a-InGaZnO4 (low density, 5.24 g/cc), Ga atom (neighbours O at 1.80 and 1.83 Å; H at 1.90 Å; nearest metal Zn at 2.83 Å; 1.9 Å from the defect) with the most spin in its sphere at an O vacancy holding one H (charge 0; as H on metal; the missing O was bonded to 2 Ga and 1 Zn; nearest metals Ga at 2.1 Å, Ga at 2.5 Å, Zn at 2.7 Å, Ga at 3.4 Å and In at 3.4 Å) by LAK on r2SCAN geometries (remark: not checked against measurements; a learned potential made the glass; the isotropic part lacks core polarization; this form is never the stable one in HSE06) -> isotropic ⁶⁹Ga hyperfine coupling 3460 MHz, principal ⁶⁹Ga hyperfine value (smallest in size) 3380 MHz, principal ⁶⁹Ga hyperfine value (middle in size) 3384 MHz, principal ⁶⁹Ga hyperfine value (largest in size) 3615 MHz
amorphous In-Ga-Zn oxide (In:Ga:Zn = 1:1:2), metal with the most spin at an O vacancy holding one H (charge 0; with one electron trapped on metals) by r²SCAN (remark: not checked against measurements; a learned potential made the glass; this method's Ga and In couplings were 30 to 70% too small in two measured radicals; the isotropic part lacks core polarization; such forms are almost never the stable ones; some sites may ionize in a larger cell; most sites have a separate and much higher structure than the next lower charge's) -> isotropic ⁶⁹Ga hyperfine coupling (mean over 7 sites where that is Ga) 1829 MHz, isotropic ⁶⁹Ga hyperfine coupling (lowest of 7 sites where that is Ga) 811 MHz, isotropic ⁶⁹Ga hyperfine coupling (highest of 7 sites where that is Ga) 3445 MHz, scatter (1σ) of the isotropic ⁶⁹Ga hyperfine coupling (over 7 sites where that is Ga) 1132 MHz
amorphous In-Ga-O with In:Ga = 1:5, Ga atom (neighbours O at 1.82, 1.86, 1.87 and 1.94 Å; nearest metal Ga at 2.99 Å; 4.05 Å from the defect) at an O vacancy holding one H (charge 0; as H on metal; the missing O was bonded to 3 Ga; nearest metals Ga at 2.1 Å, Ga at 2.3 Å, Ga at 2.5 Å, Ga at 3.2 Å and In at 3.4 Å) by LAK on r2SCAN geometries (remark: not checked against measurements; a learned potential made the glass; the isotropic part lacks core polarization; this form is never the stable one in HSE06) -> isotropic ⁶⁹Ga hyperfine coupling 215 MHz, principal ⁶⁹Ga hyperfine value (smallest in size) 196 MHz, principal ⁶⁹Ga hyperfine value (middle in size) 198 MHz, principal ⁶⁹Ga hyperfine value (largest in size) 251 MHz
amorphous In-Ga-O with In:Ga = 1:1, Ga atom (neighbours O at 1.84, 1.85, 1.86 and 1.91 Å; nearest metal In at 2.92 Å; 3.78 Å from the defect) at an O vacancy holding one H (charge 0; as H on metal; the missing O was bonded to 1 In and 2 Ga; nearest metals Ga at 2.0 Å, Ga at 2.3 Å, In at 2.4 Å, In at 2.7 Å and In at 3.5 Å) by LAK on r2SCAN geometries (remark: not checked against measurements; a learned potential made the glass; the isotropic part lacks core polarization; this form is never the stable one in HSE06) -> isotropic ⁶⁹Ga hyperfine coupling 79.8 MHz, principal ⁶⁹Ga hyperfine value (smallest in size) 74.9 MHz, principal ⁶⁹Ga hyperfine value (middle in size) 75.2 MHz, principal ⁶⁹Ga hyperfine value (largest in size) 89.3 MHz
amorphous In-Ga-Zn oxide (In:Ga:Zn = 1:4:1), Ga atom (neighbours O at 1.93, 1.99, 2.03 and 2.05 Å; H at 1.82 Å; nearest metal Ga at 2.97 Å; 1.67 Å from the defect) at an O vacancy holding one H (charge 0; as H on metal; the missing O was bonded to 2 Ga; nearest metals Ga at 1.7 Å, Ga at 2.1 Å, Ga at 2.7 Å, Zn at 2.8 Å and Zn at 3.1 Å) by HSE06 on r2SCAN geometries (remark: not checked against measurements; a learned potential made the glass; it may ionize in a larger cell; this method's Ga and In couplings were 30 to 70% too small in two measured radicals; the isotropic part lacks core polarization; this form is never the stable one in HSE06) -> isotropic ⁶⁹Ga hyperfine coupling 851 MHz, principal ⁶⁹Ga hyperfine value (smallest in size) 813 MHz, principal ⁶⁹Ga hyperfine value (middle in size) 820 MHz, principal ⁶⁹Ga hyperfine value (largest in size) 921 MHz
amorphous In-Ga oxide (In:Ga = 1:2), Ga atom (neighbours O at 1.86, 1.88, 1.89 and 1.89 Å; H at 2.06 Å; nearest metal Ga at 3.13 Å; 2.06 Å from the defect) at an O vacancy with one H 3.7 Å away (charge 0; as H on metal; the missing O was bonded to 3 Ga; the metals nearest to the vacant site are Ga at 1.8 Å, Ga at 1.9 Å, In at 2.7 Å, Ga at 2.9 Å and Ga at 3.8 Å) by r²SCAN (remark: not checked against measurements; a learned potential made the glass; this method's Ga and In couplings were 30 to 70% too small in two measured radicals; the isotropic part lacks core polarization; this form is never the stable one in HSE06) -> isotropic ⁶⁹Ga hyperfine coupling 175 MHz, principal ⁶⁹Ga hyperfine value (smallest in size) 169 MHz, principal ⁶⁹Ga hyperfine value (middle in size) 169 MHz, principal ⁶⁹Ga hyperfine value (largest in size) 186 MHz
amorphous Ga-Zn-O with Ga:Zn = 2:1, Ga atom (neighbours O at 1.87, 1.88 and 1.93 Å; nearest metal Zn at 2.83 Å; 1.86 Å from the defect) with the most spin in its sphere at an O vacancy (charge +1; the missing O was bonded to 2 Ga and 1 Zn; nearest metals Ga at 1.9 Å, Zn at 2.2 Å, Ga at 2.7 Å, Ga at 3.1 Å and Ga at 3.3 Å) by LAK on r2SCAN geometries (remark: not checked against measurements; a learned potential made the glass; the isotropic part lacks core polarization; this form is never the stable one in HSE06) -> isotropic ⁶⁹Ga hyperfine coupling 2989 MHz, principal ⁶⁹Ga hyperfine value (smallest in size) 2915 MHz, principal ⁶⁹Ga hyperfine value (middle in size) 2917 MHz, principal ⁶⁹Ga hyperfine value (largest in size) 3134 MHz
amorphous Ga-Zn oxide (Ga:Zn = 1:5), Ga atom (neighbours O at 1.81, 1.82, 1.88 and 1.90 Å; nearest metal Zn at 2.83 Å; 3.18 Å from the defect) at an O vacancy (charge +1; the missing O was bonded to 1 Ga and 3 Zn; nearest metals Ga at 1.7 Å, Zn at 2.0 Å, Zn at 2.6 Å, Zn at 2.8 Å and Ga at 3.2 Å) by LAK on r2SCAN geometries (remark: not checked against measurements; a learned potential made the glass; the isotropic part lacks core polarization; this form is never the stable one in HSE06) -> isotropic ⁶⁹Ga hyperfine coupling -28.1 MHz, principal ⁶⁹Ga hyperfine value (smallest in size) -26.9 MHz, principal ⁶⁹Ga hyperfine value (middle in size) -28.5 MHz, principal ⁶⁹Ga hyperfine value (largest in size) -28.8 MHz
amorphous In-Ga-Zn-O (In:Ga:Zn = 1:3:2), Ga atom (neighbours O at 1.80, 1.85, 1.98 and 2.07 Å; nearest metal Ga at 2.73 Å; 4.94 Å from the defect) at an O vacancy (charge +1; the missing O was bonded to 3 Ga; nearest metals Ga at 2.1 Å, Ga at 2.5 Å, Ga at 2.6 Å, Zn at 2.7 Å and Ga at 3.5 Å) by HSE06 on r2SCAN geometries (remark: not checked against measurements; a learned potential made the glass; this method's Ga and In couplings were 30 to 70% too small in two measured radicals; the isotropic part lacks core polarization; this form is never the stable one in HSE06) -> isotropic ⁶⁹Ga hyperfine coupling 496 MHz, principal ⁶⁹Ga hyperfine value (smallest in size) 456 MHz, principal ⁶⁹Ga hyperfine value (middle in size) 456 MHz, principal ⁶⁹Ga hyperfine value (largest in size) 577 MHz
amorphous Ga-Zn-O with Ga:Zn = 5:1, Ga atom (neighbours O at 1.83, 1.86 and 2.02 Å; H at 1.95 Å; nearest metal Ga at 2.59 Å; 1.85 Å from the defect) with the most spin in its sphere at an O vacancy holding one H (charge 0; as H on metal; the missing O was bonded to 3 Ga; nearest metals Ga at 1.8 Å, Ga at 1.9 Å, Ga at 2.5 Å, Ga at 3.0 Å and Zn at 3.0 Å) by r²SCAN (remark: not checked against measurements; a learned potential made the glass; this method's Ga and In couplings were 30 to 70% too small in two measured radicals; the isotropic part lacks core polarization; this form is never the stable one in HSE06) -> isotropic ⁶⁹Ga hyperfine coupling 1486 MHz, principal ⁶⁹Ga hyperfine value (smallest in size) 1416 MHz, principal ⁶⁹Ga hyperfine value (middle in size) 1425 MHz, principal ⁶⁹Ga hyperfine value (largest in size) 1617 MHz
amorphous Ga-Zn-O with Ga:Zn = 1:1, Ga atom (neighbours O at 1.85, 1.87 and 1.90 Å; H at 1.63 Å; nearest metal Zn at 2.95 Å; 1.63 Å from the defect) at an O vacancy holding one H (charge 0; as H on metal; the missing O was bonded to 3 Ga; nearest metals Ga at 1.9 Å, Ga at 2.0 Å, Ga at 2.4 Å, Zn at 2.9 Å and Zn at 3.4 Å) by HSE06 on r2SCAN geometries (remark: not checked against measurements; a learned potential made the glass; it may ionize in a larger cell; this method's Ga and In couplings were 30 to 70% too small in two measured radicals; the isotropic part lacks core polarization; this form is never the stable one in HSE06) -> isotropic ⁶⁹Ga hyperfine coupling 1475 MHz, principal ⁶⁹Ga hyperfine value (smallest in size) 1443 MHz, principal ⁶⁹Ga hyperfine value (middle in size) 1444 MHz, principal ⁶⁹Ga hyperfine value (largest in size) 1537 MHz